Calculated properties

crystal	symmetry	system	theory	remark	surface energy [J m⁻²]
Co3Fe	Pm-3m	(111) surface, 6.0 Å film	PBE	doubtful: it includes the strain energy of another functional's geometry	2.1
ordered NiGe0.5Si0.5 (010)	Pmc21	5.6 Å thick	PET-OMat-S (machine-learned potential)	-	1.8